First-principles data

compound  symmetry  case  method  d_max from Al to its first coordination shell [angstrom]  ⟨ε_⊥⟩ [%]
NiAl3  C2/m  +2% [100] uniaxial strain  r2SCAN  2.879  -0.782